The reaction CH3* + H* → CH4(g) (recombinative desorption) at two neighbouring top atoms (Ga-CH3 and Ga-H) on otherwise H-covered GaN(0001) surface at −1.5% biaxial in-plane strain (H on 3 of every 4 surface atoms, 1.02 nm² slab cell) was studied in RPBE//r2SCAN+rVV10 (remark: not checked against measurements), where its reaction energy with products at infinite separation equals 1.42 eV, its reaction energy with products still adsorbed equals 1.71 eV and its desorption energy of the gas-phase product equals -0.30 eV.
Within PBE0-D3(BJ)/SMD//B3LYP-D4, the Ge–H bond-breaking reaction between the OH⁻ anion and the Ge model cluster GeH(GeH₃)F-H with water as solvent (associative pathway, 3 additional explicit waters, etchant concentration 1 mol/L) (remark: this method missed its lab check; in ωB97M-V/SMD it lies below a neighboring minimum, so is no barrier from that side) is found to have a ΔG(TS3, H transfer) vs. separated reactants at 25 °C of 85.9 kJ/mol.
the isolated neutral Fe–Nb diatomic system (lowest-lying state found, measured from the free-atom dissociation limit) was studied in scalar-relativistic r2SCAN (remark: not checked against measurements), where its interaction energy at a separation of 0.6 Å equals 963.2 eV, its interaction energy at a separation of 0.7 Å equals 526.0 eV, its interaction energy at a separation of 0.8 Å equals 288.4 eV, its interaction energy at a separation of 0.9 Å equals 162.9 eV, its interaction energy at a separation of 1 Å equals 93.59 eV and its interaction energy at a separation of 1.1 Å equals 53.53 eV.
Zn at the bcc Mo Σ13 (510)[001] symmetric tilt boundary (areal solute density 1/0.76 nm⁻²) was studied in RPBE (remark: the same calculation in r2SCAN missed its lab check), where its solute segregation energy to the lowest-energy site from a substitutional site in bulk Mo (negative if bound) equals -0.52 eV.